{"compound": "breaking of the germanium–silicon bond of GeH(SiH3)2-SiH3, a cluster mimicking SiGe, by the F⁻ anion with the NH4⁺ cation in water", "system": "1 M pre-complexed etchant, +3 explicit H2O, direct reaction, no adduct formed", "method": "ωB97M-V/SMD//B3LYP-D4", "remark": "this method missed its lab check; the change with temperature is unreliable; ωB97M-V's barriers for Ge and SiGe are far above those from measured etch rates", "Gibbs energy barrier at 80 °C (largest rise from the reactants or any minimum reached first) [kJ/mol]": 184.0, "log10 of the Eyring rate per bond in s⁻¹ (80 °C, 1 mol/L of preassociated etchant)": -14.4}
{"compound": "α-quartz SiO2(0001) with 9.7 geminal silanols per nm²", "system": "ordered monolayer of the aminosilane C11H19NSi (O-H* + R-SiMe2(NMe2) → O-SiMe2R* + HNMe2, R = benzyl)", "method": "optB88-vdW on rev-vdW-DF2 geometries", "remark": "this kind of calculation missed its lab check", "packing density with the lowest energy per molecule (out of 1.95, 2.44 and 3.25) [molecules/nm²]": 2.44}
{"compound": "AlN", "system": "complex formed by a calcium-on-aluminum substitution and a carbon-on-nitrogen substitution, charge +1, spin 1/2, about Cs symmetry, nucleus: N with 4 Al at 1.85 to 1.90 Å, 2.82 Å from the atom with the most spin, mean of 2 alike", "method": "HSE06", "remark": "this charge is never the stable one", "net p spin on the atom (in its PAW sphere) [electrons]": 0.045}
{"compound": "(001) SrTiO3/SrHfO3 perovskite SL", "system": "2 and 2 cation planes in turn, stress-free, space group Pmc21", "method": "r²SCAN+rVV10", "remark": "not checked against measurements", "share of O in the valence band edge": 0.97, "share of Ti in the conduction band edge": 0.85, "share of O in the conduction band edge": 0.12}
{"compound": "low-density amorphous InGaZnO4 (5.53 g/cm³)", "system": "O atom (of a hydroxyl; neighbours In at 2.09 Å (which has 5 O), In at 2.18 Å (5 O); H at 0.968 Å; 0.97 Å from the defect) at interstitial H (charge +1; as a hydroxyl; nearest metals In at 2.5 Å, In at 2.6 Å, Ga at 2.9 Å, In at 3.2 Å and In at 3.5 Å)", "method": "r²SCAN with half a core hole", "remark": "such values missed their lab check; a learned potential made the glass", "shift of the onset of the O K-edge absorption (relative to the same atom without the defect) [eV]": 2.93, "shift of the centroid of the O K-edge absorption (relative to the same atom without the defect) [eV]": 1.73}
{"compound": "monoclinic HfO2", "system": "complex formed by a hydrogen interstitial defect and a missing oxygen atom, O site with Hf coordination number 3 and average bond distance 2.08 Å, supercell moment 1 μB for charge +2, 0 μB for charge +1, metastable atomic arrangement for charge +1", "method": "HSE06", "remark": "one charge is never the lowest (negative U); the pair isn't bound at some charges", "transition level above valence band (+2/+1) [eV]": 3.99, "transition level below conduction band (+2/+1) [eV]": 1.73}
{"compound": "β-Ga2O3", "space_group": "C2/m, no. 12", "system": "beryllium-on-gallium substitution, gallium site having 4 oxygen neighbours, mean distance 1.84 Å, excess of spin-up over spin-down worth 1 μB at charge 0 and 0 μB at charge -1", "method": "HISS + one-dimensional multiphonon theory with HSE06 coupling", "remark": "the host also self-traps holes; from an extrapolated curve; near or past the s-wave limit, so it only shows fast capture; such values missed their lab check badly, and real capture can be far faster", "direct multiphonon capture cross-section at 300 K (hole capture at charge -1) [cm²]": 2.2e-12}
{"compound": "cubic BN", "system": "magnesium-on-boron substitution, charge 0, spin 1/2, about C3v symmetry, nucleus: N with 4 B at 1.56 Å, 4.85 Å from the atom with the most spin, mean of 3 alike", "method": "PBEsol on HSE06 geometries", "isotropic ¹⁴N hyperfine coupling a [MHz]": 0.53, "axial ¹⁴N hyperfine coupling b (A∥ = a + 2b) [MHz]": 0.81, "quadrupole coupling eQVzz/h of ¹⁴N [MHz]": 0.07, "net spin on the atom (in its Voronoi cell) [electrons]": 0.012}
{"compound": "rutile SnO2", "space_group": "P42/mnm, no. 136", "system": "carbon-on-oxygen substitution, charge +3, spin 1/2, about C1 symmetry, nucleus: Sn with 6 O at 1.98 to 2.29 Å, 3.16 Å from the atom with the most spin", "method": "DD-PBE0 on HSE06 geometries", "remark": "this charge is never the stable one; a lower, rearranged state exists", "net spin on the atom (in its Voronoi cell) [electrons]": 0.004}
{"compound": "ZnTe", "space_group": "F-43m", "system": "Ge on Zn's site, neutral", "method": "HSE06 (partly with r²SCAN force constants) + T-matrix and Boltzmann transport", "remark": "the same calculation in r2SCAN missed its lab check; from a small supercell, whose images affect the defect strongly", "lattice thermal conductivity at 300 K (1e17 defects/cm³) [W/(m K)]": 17.7, "lattice thermal conductivity at 300 K (1e18 defects/cm³) [W/(m K)]": 16.2, "lattice thermal conductivity at 300 K (1e19 defects/cm³) [W/(m K)]": 12.1, "lattice thermal conductivity at 300 K (1e20 defects/cm³) [W/(m K)]": 7.33, "lattice thermal conductivity at 300 K (1e21 defects/cm³) [W/(m K)]": 3.13}
{"compound": "splitting of Ru(CH2CHCHCH2)(CO)3* into Ru(CO)3* and CH2CHCHCH2* on the (0001) face of ruthenium with preadsorbed hydrogen at 10.1 × 10¹⁴ cm⁻²", "system": "surface cell area 1.59 nm²", "method": "r²SCAN+rVV10//rev-vdW-DF2", "remark": "the same calculation in rev-vdW-DF2 missed its lab check on clean surfaces' barriers; the barrier may be too high, as the path starts above the reactants' lowest state; the search may have missed a lower arrangement of the layer; no saddle was found on the path", "energy of the proposed path's top relative to the gas-phase reactant [eV]": -3.05, "energy of the proposed path's top less that on the clean surface, both relative to the gas [eV]": 1.45}
{"compound": "gaseous Ga(OH2)", "system": "name: aquagallium", "method": "binary-encounter-Bethe (BEB) theory on G0W0 levels//ωB97X-D3(BJ)", "remark": "this method missed its lab check", "peak total electron-impact ionization cross section [Å²]": 7.32}